{"formula": "GeRhZr", "sg": "P-62m, hexagonal", "xc": "derived from r2SCAN and from Eliashberg theory (on PBEsol's linear response)", "thermodynamic critical field μ₀H_c(T = 0 K) [mT]": 80}
{"formula": "ZrW2", "sg": "Fd-3m", "xc": "derived from r2SCAN and from Eliashberg theory (on PBEsol's linear response)", "thermodynamic critical field μ₀H_c(T = 0 K) [mT]": 0}